{"compound": "layered hexagonal AlN", "space_group": "P63/mmc, hexagonal", "system": "initial space group P63/mmc", "method": "AM05", "formation energy [eV/atom]": -1.41, "measured": "AlN (P63mc): formation enthalpy = -76.1 kcal/mol (298 K, dissociation pressure)"}
{"compound": "GeSi2N4", "space_group": "Pm, monoclinic", "method": "PBE", "formation energy [eV/atom]": -0.68}
{"compound": "MgYAuSn", "space_group": "F-43m, cubic", "method": "PET-OMat-S (machine-learned potential)", "formation energy [eV/atom]": -0.63}
{"compound": "BaPbGe2O6", "space_group": "P4/mmm, tetragonal", "method": "PBEsol", "formation energy [eV/atom]": -1.82}
{"compound": "Ga2ScB3N6", "space_group": "P3m1, trigonal", "method": "PET-MAD-S 1.6 (machine-learned potential)", "formation energy [eV/atom]": -0.67}
{"compound": "SnSb2Te4", "space_group": "I-4m2, tetragonal", "method": "PET-OMAD-S (machine-learned potential)", "formation energy [eV/atom]": -0.07, "measured": "SnSb2Te4 (R-3m): formation enthalpy = -140.4 kJ/mol (298 K, EMF)"}
{"compound": "VMoN2", "space_group": "P4/mmm", "method": "r²SCAN", "remark": "doubtful", "formation energy [eV/atom]": -0.68}
{"compound": "Sc3Al2N5", "space_group": "R-3m, rhombohedral", "method": "PBE", "remark": "doubtful: it includes the strain energy of another functional's geometry", "formation energy [eV/atom]": -1.63}
{"compound": "LiAgCl2", "space_group": "R-3m, rhombohedral", "method": "SevenNet-0 (machine-learned potential)", "formation energy [eV/atom]": -1.14}
{"compound": "SnGe6Si", "space_group": "P3m1, trigonal", "method": "PET-OMat-S (machine-learned potential)", "formation energy [eV/atom]": 0.04}
{"compound": "AlNbO4", "space_group": "P-4m2", "method": "WC", "remark": "doubtful: it includes the strain energy of another functional's geometry", "formation energy [eV/atom]": -2.78}
{"compound": "Hf4AlN3", "space_group": "P63/mmc, hexagonal", "method": "optB88-vdW", "remark": "doubtful: it includes the strain energy of another functional's geometry", "formation energy [eV/atom]": -1.70}
{"compound": "Ti2PtAl5", "space_group": "P2, monoclinic", "method": "PET-OMat-S (machine-learned potential)", "formation energy [eV/atom]": -0.40}
{"compound": "SiPb", "space_group": "Pm-3m", "method": "PW91", "formation energy [eV/atom]": 0.59}
{"compound": "SnC", "space_group": "R3m", "method": "LDA", "remark": "doubtful: it includes the strain energy of another functional's geometry", "formation energy [eV/atom]": 0.84}
{"compound": "Ta2Ga3", "space_group": "P4/m, tetragonal", "method": "PW91", "remark": "doubtful: it includes the strain energy of another functional's geometry", "formation energy [eV/atom]": -0.09}